When a neutral copper vacancy (V_Cu) in Cu3 Nb1 Te4 (I4̄2m, no. 121) is calculated with r²SCAN, the net moment change per monovacancy (ΔM_vac) is 0.00 μB.
When low-temperature Ru₂Ge₃ is calculated with r²SCAN, the E_form is -0.33 eV per atom.
When In1 Sc1 Te3 (Cmc2₁, no. 36) is calculated with HSE06, the net spin moment is 0.00 μB per atom.
We ran r²SCAN on Cl4 Mg1 Rb2 (I4/mmm, no. 139) and found that its rigidity modulus is 11 GPa and its Young's modulus is 29 GPa.
When Cu1 Gd3 O6 (P1̄, no. 2) is calculated with r²SCAN+U, the E_form is -3.02 eV per atom.
We ran r²SCAN on As2 Hf1 Sr1 (R3̄m, no. 166) and found that its bulk modulus B0 is 74 GPa.
When Y2NiSi (P21/m) is calculated with r²SCAN, the rigidity modulus is 43 GPa and the Young's modulus is 109 GPa.
We ran r²SCAN, against HSE06's band edges on gallium-site magnesium (Mg_Ga) in B1 Ba1 F2 Ga1 O3 (P6₃/m, no. 176) and found that its acceptor ionization energy ΔEA from the valence band edge is 2.06 eV, its min(ET − EV, EC − ET) for the deepest defect level is 2.06 eV, its defect luminescence band maximum is 3.61 eV and its classical capture barrier is 2.12 eV.
We ran r²SCAN on rock-salt YBi (Fm3̄m, no. 225) and found that its calculated density is 7.83 g/cc, its energy relative to competing phases is -282 meV atom⁻¹, its crystal binding energy relative to isolated atoms is 4.33 eV per atom and its total density of states (TDOS) at EF is 0.11 per eV per atom.
When Ca1 In1 Y1 (112̄3) (P6₃/mmc, no. 194) is calculated with r²SCAN, the work function φ is 3.13 eV.
We ran r²SCAN on Gd2 La1 Ni9 (R3̄m, no. 166) and found that its rigidity modulus is 54 GPa and its Young's modulus is 143 GPa.
We ran r²SCAN+rVV10 on Au3 Sb4 Sm3 (I4̄3d, no. 220) (remark: 4f moments left out) and found that its net spin moment is 0.00 μB per atom.
We ran r²SCAN on C1 Sb1 Ti3 (101) (Imma, no. 74) (remark: on the Ti3C2 side of (101), next to Ti) and found that its ΔE‡_diss(H₂*, r²SCAN) is 0.04 eV, its r2SCAN TS energy for H₂ dissociation relative to the gas-phase molecule and clean surface is -0.40 eV and its final-state energy for H₂ dissociation onto adjacent sites (r2SCAN) is -2.38 eV.
We ran r²SCAN on C3 N1 Ti4 (011̄8) (R3̄m, no. 166) and found that its O adsorption energy (r2SCAN) is 0.016 eV.
We ran r²SCAN on Ga2 Mg3 Sr1 (100) (C2/m, no. 12) and found that its surface energy per unit area is 0.75 J/m².
When Pu1 Sn2 (I4₁/amd, no. 141) is calculated with r²SCAN, the cell volume per atom is 26.2 Å^3/atom.